| Compound | Case | Method | Remark | Result |
|---|---|---|---|---|
| the aqueous cleavage of the Ge-H bond of GeH3-H by NH2O⁻ | 3 further explicit waters, etchant at 1 mol/L, direct path with no adduct | ωB97M-V/SMD//B3LYP-D4 | this method missed its lab check | electronic energy of the reactant complex relative to the separated reactants -16.6 kJ/mol; electronic energy of the intermediate relative to the separated reactants (with the bond broken and a new group on the center) 63.8 kJ/mol; electronic energy of the second transition state relative to the separated reactants (H transfer) 88.0 kJ/mol; electronic energy of the product complex relative to the separated reactants -11.7 kJ/mol |
| F⁻-mediated splitting of In(OH)F(H2O)-NHIn(OH)2(H2O) (InN model cluster) at its In–N bond under aqueous conditions | 3 further explicit waters, etchant at 1 mol/L, a path on which the metal first binds the new group | ωB97M-V/SMD//B3LYP-D4 | this method missed its lab check; includes the metal's uptake of water; the metal may hold too few waters; forms with a further bridge, which can be much lower, were left out | electronic energy of the reactant complex relative to the separated reactants -121.0 kJ/mol; electronic energy of the first transition state relative to the separated reactants (In-F forms and In-O breaks) -94.8 kJ/mol |
| reaction in water in which HO2⁻ retains its O–O bond while cleaving the Si–O bond of a Si(OSiH3)(OH)F-OSiH3 cluster used to model SiO2 | 3 further explicit waters, etchant at 1 mol/L, associative path | ωB97M-V/SMD//B3LYP-D4 | this method missed its lab check | electronic energy of the reactant complex relative to the separated reactants -88.8 kJ/mol; electronic energy of the first transition state relative to the separated reactants (Si-O forms) -65.8 kJ/mol; electronic energy of the intermediate relative to the separated reactants (adduct) -96.4 kJ/mol; electronic energy of the second transition state relative to the separated reactants (Si-O breaks) -28.1 kJ/mol; electronic energy of the product complex relative to the separated reactants -65.5 kJ/mol |
| hydrolytic Si–O bond scission by water alone in aqueous SiF3-OSn(OH)3 (a molecular model of tin silicate) | 3 further explicit waters, in pure water, associative path | ωB97M-V/SMD//B3LYP-D4 | this method missed its lab check; includes the metal's uptake of water; the metal may hold too few waters; forms with a further bridge, which can be much lower, were left out | electronic energy of the reactant complex relative to the separated reactants -112.1 kJ/mol; electronic energy of the first transition state relative to the separated reactants (Si-O forms) -95.6 kJ/mol; electronic energy of the first intermediate relative to the separated reactants (adduct) -102.3 kJ/mol; electronic energy of the second transition state relative to the separated reactants (H transfer) -95.9 kJ/mol; electronic energy of the second intermediate relative to the separated reactants (adduct) -118.5 kJ/mol; electronic energy of the third transition state relative to the separated reactants (2 H transfers) -78.7 kJ/mol |
| hydrolytic cleavage of the scandium–nitrogen bond of the ScN model compound ScCl2(H2O)-NHSc(OH)2(H2O) by H3O⁺ in aqueous acid | 3 further explicit waters, etchant at 1 mol/L, hydrolysis | ωB97M-V/SMD//B3LYP-D4 | this method missed its lab check; includes the metal's uptake of water; the metal may hold too few waters; forms with a further bridge, which can be much lower, were left out | electronic energy of the reactant complex relative to the separated reactants -216.7 kJ/mol; electronic energy of the transition state relative to the separated reactants (Sc-N breaks and 2 H transfers) -151.9 kJ/mol; electronic energy of the product complex relative to the separated reactants -252.0 kJ/mol |
| aqueous cleavage of the Si-B bond of SiF3-BH3⁻ (a cluster model of boron-doped silicon) by water | 3 further explicit waters, in pure water, associative path | ωB97M-V/SMD//B3LYP-D4 | this method missed its lab check | electronic energy of the reactant complex relative to the separated reactants -19.8 kJ/mol; electronic energy of the first transition state relative to the separated reactants (Si-O forms and 2 H transfers) 71.5 kJ/mol; electronic energy of the first intermediate relative to the separated reactants (adduct) 43.7 kJ/mol; electronic energy of the second transition state relative to the separated reactants (H transfer) 90.4 kJ/mol; electronic energy of the second intermediate relative to the separated reactants (adduct) -51.6 kJ/mol; electronic energy of the third transition state relative to the separated reactants (Si-B breaks) -26.3 kJ/mol |
| Si-O bond cleavage in the borosilicate glass cluster model Si(OH)3-OB(OH)2 by two HF molecules in aqueous solution | 3 further explicit waters, etchant at 1 mol/L, its parts already together, associative path | ωB97M-V/SMD//B3LYP-D4 | this method missed its lab check | electronic energy of the reactant complex relative to the separated reactants -45.3 kJ/mol; electronic energy of the first transition state relative to the separated reactants (Si-F forms and 3 H transfers) -13.2 kJ/mol; electronic energy of the first intermediate relative to the separated reactants (adduct) -45.5 kJ/mol; electronic energy of the second transition state relative to the separated reactants (H transfer) -29.8 kJ/mol; electronic energy of the second intermediate relative to the separated reactants (adduct) -36.5 kJ/mol; electronic energy of the third transition state relative to the separated reactants (Si-O breaks) -34.6 kJ/mol |
| NH3-mediated oxidation of the Ge-H linkage of cluster Ge(GeH3)3-H (Ge model) by H2O2 in H2O | 3 further explicit waters, etchant at 1 mol/L, its parts already together, one-step oxidation | ωB97M-V/SMD//B3LYP-D4 | this method missed its lab check | electronic energy of the reactant complex relative to the separated reactants -32.2 kJ/mol; electronic energy of the product complex relative to the separated reactants -388.9 kJ/mol |
| water-induced Si–F scission in Si(OH)3-F under aqueous conditions | 4 further explicit waters, in pure water, associative path | ωB97M-V/SMD//B3LYP-D4 | this method missed its lab check | electronic energy of the reactant complex relative to the separated reactants -55.4 kJ/mol; electronic energy of the first transition state relative to the separated reactants (Si-O forms) -30.7 kJ/mol; electronic energy of the first intermediate relative to the separated reactants (adduct) -40.0 kJ/mol; electronic energy of the second transition state relative to the separated reactants (H transfer) -23.4 kJ/mol; electronic energy of the second intermediate relative to the separated reactants (adduct) -22.6 kJ/mol; electronic energy of the third transition state relative to the separated reactants (Si-F breaks) 4.4 kJ/mol |
| the aqueous cleavage of the Ge-Si bond of GeH(SiH3)(OH)-SiH3 (a cluster model of SiGe) by HF with H3O⁺ | 3 further explicit waters, etchant at 1 mol/L, its parts already together, direct path with no adduct | ωB97M-V/SMD//B3LYP-D4 | this method missed its lab check | electronic energy of the reactant complex relative to the separated reactants -49.8 kJ/mol; electronic energy of the transition state relative to the separated reactants (Ge-F forms, Ge-Si breaks and 3 H transfers) 96.0 kJ/mol; electronic energy of the product complex relative to the separated reactants -75.2 kJ/mol |
| aqueous-phase H2SO5 oxidation of the Si(SiH3)2F-SiH3 cluster model of Si at its Si-Si bond | 3 further explicit waters, etchant at 1 mol/L, its parts already together, multistep oxidation | ωB97M-V/SMD//B3LYP-D4 | this method missed its lab check | electronic energy of the reactant complex relative to the separated reactants -30.3 kJ/mol; electronic energy of the intermediate relative to the separated reactants (adduct) 22.7 kJ/mol; electronic energy of the second transition state relative to the separated reactants (Si-O forms, Si-Si breaks, O-O breaks and H transfer) 46.6 kJ/mol; electronic energy of the product complex relative to the separated reactants -564.5 kJ/mol |
| the aqueous cleavage of the Si-O bond of SiF3-OSi(OH)3 (a cluster model of SiO2) by HF2⁻ | 1 further explicit water, etchant at 1 mol/L, associative path | ωB97M-V/SMD//B3LYP-D4 | this method missed its lab check; with so few waters the separated reactants lie too high, so the etchant seems too reactive | electronic energy of the reactant complex relative to the separated reactants -58.6 kJ/mol; electronic energy of the first transition state relative to the separated reactants (Si-F forms) -61.2 kJ/mol; electronic energy of the first intermediate relative to the separated reactants (adduct) -99.6 kJ/mol; electronic energy of the second transition state relative to the separated reactants (Si-F forms and H transfer) -74.3 kJ/mol; electronic energy of the second intermediate relative to the separated reactants (adduct) -93.6 kJ/mol; electronic energy of the third transition state relative to the separated reactants (H transfer) -77.6 kJ/mol |
| neutral Si–O bond hydrolysis in Si(OSiH3)(OH)2–OSiH3 (SiO2 cluster model) in water | no further explicit waters, etchant at 1 mol/L, associative path | ωB97M-V/SMD//B3LYP-D4 | this method missed its lab check | electronic energy of the reactant complex relative to the separated reactants -21.4 kJ/mol; electronic energy of the first transition state relative to the separated reactants (Si-O forms) 57.3 kJ/mol; electronic energy of the intermediate relative to the separated reactants (adduct) 50.0 kJ/mol; electronic energy of the second transition state relative to the separated reactants (Si-O breaks and H transfer) 108.7 kJ/mol; electronic energy of the product complex relative to the separated reactants -3.7 kJ/mol |
| Si-N bond scission by aqueous HF in Si(OH)3-NHSiH3 (a model cluster for Si3N4) | no further explicit waters, etchant at 1 mol/L, associative path | ωB97M-V/SMD//B3LYP-D4 | this method missed its lab check | electronic energy of the reactant complex relative to the separated reactants -29.1 kJ/mol; electronic energy of the first transition state relative to the separated reactants (Si-F forms and H transfer) 3.4 kJ/mol; electronic energy of the intermediate relative to the separated reactants (adduct) -97.4 kJ/mol; electronic energy of the second transition state relative to the separated reactants (Si-N breaks) -71.0 kJ/mol; electronic energy of the product complex relative to the separated reactants -93.2 kJ/mol |
| aqueous cleavage of the Si-O bond in Si(OH)F2-OH by H2O with help from H3PO4 | 3 further explicit waters, etchant at 1 mol/L, associative path | ωB97M-V/SMD//B3LYP-D4 | this method missed its lab check; a structure keeps a stray imaginary mode | electronic energy of the reactant complex relative to the separated reactants -52.5 kJ/mol; electronic energy of the second intermediate relative to the separated reactants (adduct) -34.6 kJ/mol |
| acid hydrolysis by H3O⁺ of the Si–H bond of the silicon model cluster Si(SiH3)(OH)2–H in water | 3 further explicit waters, etchant at 1 mol/L, direct path with no adduct | ωB97M-V/SMD//B3LYP-D4 | this method missed its lab check; probably too high, as the hydronium must stay beside the bond | electronic energy of the reactant complex relative to the separated reactants -39.0 kJ/mol; electronic energy of the transition state relative to the separated reactants (Si-O forms, Si-H breaks and 2 H transfers) 56.9 kJ/mol; electronic energy of the product complex relative to the separated reactants -93.1 kJ/mol |
| Si-Si bond-breaking attack of HF2⁻(aq) on the Si(SiH3)(OH)2-SiH3 cluster model of silicon | 6 further explicit waters, etchant at 1 mol/L, associative path | ωB97M-V/SMD//B3LYP-D4 | this method missed its lab check | electronic energy of the reactant complex relative to the separated reactants -40.7 kJ/mol; electronic energy of the first transition state relative to the separated reactants (Si-F forms) -17.3 kJ/mol; electronic energy of the first intermediate relative to the separated reactants (adduct) -27.2 kJ/mol; electronic energy of the second transition state relative to the separated reactants (Si-Si breaks) -2.3 kJ/mol; electronic energy of the second intermediate relative to the separated reactants (with the bond broken and a new group on the center) -11.4 kJ/mol; electronic energy of the third transition state relative to the separated reactants (H transfer) -0.5 kJ/mol |
| scission of the Si-O bond of SiF-O by HF in aqueous solution, at a corner of the Si6O9 prism cluster (a model of SiO2), on the edge joining its two triangular faces, with H on all other corners | 3 further explicit waters, etchant at 1 mol/L, associative path | ωB97M-V/SMD//B3LYP-D4 | this method missed its lab check | electronic energy of the reactant complex relative to the separated reactants -26.2 kJ/mol; electronic energy of the first transition state relative to the separated reactants (Si-F forms and H transfer) -5.4 kJ/mol; electronic energy of the first intermediate relative to the separated reactants (adduct) -34.4 kJ/mol; electronic energy of the second transition state relative to the separated reactants (Si-O forms) -4.1 kJ/mol; electronic energy of the second intermediate relative to the separated reactants (adduct) -20.8 kJ/mol; electronic energy of the third transition state relative to the separated reactants (H transfer) -19.6 kJ/mol |
| H3PO4-mediated Ge–Si bond hydrolysis in GeH2(OH)–SiH3 (SiGe cluster model) in water | 3 further explicit waters, etchant at 1 mol/L, direct path with no adduct | ωB97M-V/SMD//B3LYP-D4 | this method missed its lab check | electronic energy of the reactant complex relative to the separated reactants -36.4 kJ/mol; electronic energy of the first transition state relative to the separated reactants (Ge-O forms, Ge-Si breaks and H transfer) 122.4 kJ/mol; electronic energy of the intermediate relative to the separated reactants (with the bond broken and a new group on the center) 108.6 kJ/mol; electronic energy of the second transition state relative to the separated reactants (3 H transfers) 116.2 kJ/mol; electronic energy of the product complex relative to the separated reactants -57.2 kJ/mol |
| the aqueous cleavage of the Si-O bond of Si(OH)2F-OH by two HF | 3 further explicit waters, etchant at 1 mol/L, its parts already together, associative path | ωB97M-V/SMD//B3LYP-D4 | this method missed its lab check | electronic energy of the reactant complex relative to the separated reactants -36.3 kJ/mol; electronic energy of the first transition state relative to the separated reactants (Si-F forms and 4 H transfers) -9.2 kJ/mol; electronic energy of the intermediate relative to the separated reactants (adduct) -61.0 kJ/mol; electronic energy of the second transition state relative to the separated reactants (Si-O breaks) -46.8 kJ/mol; electronic energy of the product complex relative to the separated reactants -87.4 kJ/mol |
| Si–O bond cleavage in the low-k organosilicate cluster model Si(CH3)2(OH)–OSiH3 by HF with H3PO4 in aqueous solution | 3 further explicit waters, etchant at 1 mol/L, its parts already together, associative path | ωB97M-V/SMD//B3LYP-D4 | this method missed its lab check | electronic energy of the reactant complex relative to the separated reactants -45.1 kJ/mol; electronic energy of the first transition state relative to the separated reactants (Si-F forms and 2 H transfers) 14.3 kJ/mol; electronic energy of the intermediate relative to the separated reactants (adduct) -21.3 kJ/mol; electronic energy of the second transition state relative to the separated reactants (Si-O breaks and 2 H transfers) 4.3 kJ/mol; electronic energy of the product complex relative to the separated reactants -55.7 kJ/mol |
| Si-N bond breaking by H3PO4 + H3O⁺ (aqueous, SiO_xN_y cluster model Si(OSiH3)3-NHSiH3) | 3 further explicit waters, etchant at 1 mol/L, its parts already together, associative path | ωB97M-V/SMD//B3LYP-D4 | this method missed its lab check | electronic energy of the reactant complex relative to the separated reactants -46.8 kJ/mol; electronic energy of the first transition state relative to the separated reactants (Si-O forms) -49.5 kJ/mol; electronic energy of the intermediate relative to the separated reactants (adduct) -74.2 kJ/mol; electronic energy of the second transition state relative to the separated reactants (Si-N breaks) -56.4 kJ/mol; electronic energy of the product complex relative to the separated reactants -114.4 kJ/mol |
| Si–N bond cleavage in Si(CH3)3-NHSiH3 (SiCN cluster model) by HO2⁻ in aqueous solution with the anion's O–O bond left intact | 3 further explicit waters, etchant at 1 mol/L, direct path with no adduct | ωB97M-V/SMD//B3LYP-D4 | this method missed its lab check | electronic energy of the reactant complex relative to the separated reactants -36.3 kJ/mol; electronic energy of the transition state relative to the separated reactants (Si-O forms, Si-N breaks and H transfer) 24.7 kJ/mol; electronic energy of the product complex relative to the separated reactants -61.9 kJ/mol |
| reaction SiF3-SiH2BH3⁻ + HF2⁻ in water that cleaves the Si-Si bond (cluster model of B-doped silicon) | 3 further explicit waters, etchant at 1 mol/L | ωB97M-V/SMD//B3LYP-D4 | this method missed its lab check; continuum solvation is poor at so high a charge | electronic energy of the reactant complex relative to the separated reactants -19.7 kJ/mol; electronic energy of the product complex relative to the separated reactants -206.2 kJ/mol |
| wet-etch step in which aqueous H3O⁺ cleaves the Si-Si bond of the Si cluster model SiH2F-SiH3 by acid hydrolysis | 3 further explicit waters, etchant at 1 mol/L, associative path | ωB97M-V/SMD//B3LYP-D4 | this method missed its lab check; probably too high, as the hydronium must stay beside the bond | electronic energy of the reactant complex relative to the separated reactants -23.9 kJ/mol; electronic energy of the intermediate relative to the separated reactants (adduct) -17.0 kJ/mol; electronic energy of the second transition state relative to the separated reactants (Si-Si breaks and 2 H transfers) 89.7 kJ/mol; electronic energy of the product complex relative to the separated reactants -116.3 kJ/mol |
| reaction in which H2SO5 in water oxidizes the silicon–germanium bond of the SiGe model cluster SiH(GeH3)(OH)-GeH3 | 3 further explicit waters, etchant at 1 mol/L, its parts already together, multistep oxidation | ωB97M-V/SMD//B3LYP-D4 | this method missed its lab check | electronic energy of the reactant complex relative to the separated reactants -44.0 kJ/mol; electronic energy of the first transition state relative to the separated reactants (Si-O forms and H transfer) 15.1 kJ/mol; electronic energy of the first intermediate relative to the separated reactants (adduct) 2.7 kJ/mol; electronic energy of the second transition state relative to the separated reactants (H transfer) 5.5 kJ/mol; electronic energy of the second intermediate relative to the separated reactants (adduct) -4.3 kJ/mol; electronic energy of the product complex relative to the separated reactants -512.4 kJ/mol |
| the aqueous cleavage of the Si-O bond of Si(OH)3-OSi(NH2)3 (a cluster model of silicon oxynitride) by acid hydrolysis with H3O⁺ | 3 further explicit waters, etchant at 1 mol/L, associative path | ωB97M-V/SMD//B3LYP-D4 | this method missed its lab check | electronic energy of the reactant complex relative to the separated reactants -99.2 kJ/mol; electronic energy of the first transition state relative to the separated reactants (Si-O forms and 2 H transfers) -30.1 kJ/mol; electronic energy of the intermediate relative to the separated reactants (adduct) -54.4 kJ/mol; electronic energy of the second transition state relative to the separated reactants (Si-O breaks) -5.4 kJ/mol; electronic energy of the product complex relative to the separated reactants -80.2 kJ/mol |
| HF-mediated Hf–O bond scission in the HfO2 model cluster Hf(OH)3-OHf(OH)3 in water | no further explicit waters, etchant at 1 mol/L, a path on which the metal first binds the new group | ωB97M-V/SMD//B3LYP-D4 | this method missed its lab check; includes the metal's uptake of water; the metal may hold too few waters; forms with a further bridge, which can be much lower, were left out | electronic energy of the reactant complex relative to the separated reactants -49.6 kJ/mol; electronic energy of the first transition state relative to the separated reactants (Hf-F forms and H transfer) -45.4 kJ/mol; electronic energy of the first intermediate relative to the separated reactants (with the bond whole and a new group other than water on the metal) -131.2 kJ/mol; electronic energy of the second transition state relative to the separated reactants (H transfer) -55.6 kJ/mol; electronic energy of the second intermediate relative to the separated reactants (with the bond whole and a new group other than water on the metal) -109.2 kJ/mol; electronic energy of the third transition state relative to the separated reactants (Hf-O breaks) -64.8 kJ/mol |
| Si(OSiH3)(OH)2-OH + 2 HF reaction (aqueous, Si-O cleavage, SiO2 cluster model) | 3 further explicit waters, etchant at 1 mol/L, its parts already together, associative path | ωB97M-V/SMD//B3LYP-D4 | this method missed its lab check | electronic energy of the reactant complex relative to the separated reactants -41.1 kJ/mol; electronic energy of the first transition state relative to the separated reactants (Si-F forms and H transfer) -17.3 kJ/mol; electronic energy of the first intermediate relative to the separated reactants (adduct) -35.0 kJ/mol; electronic energy of the second transition state relative to the separated reactants (3 H transfers) -25.4 kJ/mol; electronic energy of the second intermediate relative to the separated reactants (adduct) -55.5 kJ/mol; electronic energy of the third intermediate relative to the separated reactants (adduct) -54.0 kJ/mol |
| NH3-assisted hydrolysis of the Ge–Ge bond in the germanium cluster model Ge(GeH3)2(OH)-GeH3 in aqueous solution | 3 further explicit waters, etchant at 1 mol/L, associative path | ωB97M-V/SMD//B3LYP-D4 | this method missed its lab check | electronic energy of the reactant complex relative to the separated reactants -43.2 kJ/mol; electronic energy of the first transition state relative to the separated reactants (Ge-O forms and H transfer) -3.7 kJ/mol; electronic energy of the first intermediate relative to the separated reactants (adduct) -6.1 kJ/mol; electronic energy of the second transition state relative to the separated reactants (Ge-Ge breaks) 35.3 kJ/mol; electronic energy of the second intermediate relative to the separated reactants (with the bond broken and a new group on the center) 21.7 kJ/mol; electronic energy of the third transition state relative to the separated reactants (H transfer) 63.9 kJ/mol |
| Si nitride Si-N bond cleavage by HF2⁻ (Si(NH2)2(OH)-NHSiH3 cluster, aqueous phase) | 6 further explicit waters, etchant at 1 mol/L, associative path | ωB97M-V/SMD//B3LYP-D4 | this method missed its lab check | electronic energy of the reactant complex relative to the separated reactants -55.5 kJ/mol; electronic energy of the first transition state relative to the separated reactants (Si-F forms) -48.4 kJ/mol; electronic energy of the first intermediate relative to the separated reactants (adduct) -106.8 kJ/mol; electronic energy of the second transition state relative to the separated reactants (3 H transfers) -23.8 kJ/mol; electronic energy of the second intermediate relative to the separated reactants (adduct) -60.6 kJ/mol; electronic energy of the third transition state relative to the separated reactants (Si-N breaks) -50.8 kJ/mol |
| the aqueous cleavage of the Si-Br bond of Si(SiH3)3-Br (a cluster model of silicon after a halogen's etch) by F⁻ | 1 further explicit water, etchant at 1 mol/L, associative path | ωB97M-V/SMD//B3LYP-D4 | this method missed its lab check; with so few waters the separated reactants lie too high, so the etchant seems too reactive | electronic energy of the reactant complex relative to the separated reactants -26.1 kJ/mol; electronic energy of the intermediate relative to the separated reactants (adduct) -128.0 kJ/mol; electronic energy of the product complex relative to the separated reactants -131.7 kJ/mol |